HfSn3S8, sheet
functional: DFT (r2SCAN)
valence band maximum below the vacuum level: 7.0 eV

NaAlI₄, atomically thin sheet
functional: DFT-PBEsol
valence band maximum below the vacuum level: 5.9 eV

As₂Te₃, atomically thin sheet
functional: r2SCAN+D3(BJ)
valence band maximum below the vacuum level: 4.8 eV

In₅GaSe₆, atomically thin sheet, strained +4.8% along both in-plane axes
functional: DFT (LDA)
valence band maximum below the vacuum level: 5.9 eV